Simulation summary

ordered In0.25Al0.75As0.5P0.5 in P3m1 / revTPSS / calculated E_g: 1.59 eV
silver tetracyanoborate (AgBC4N4) in P-43m, external pressure of 3 GPa / HSE / electron effective mass m*: 2.52 m_0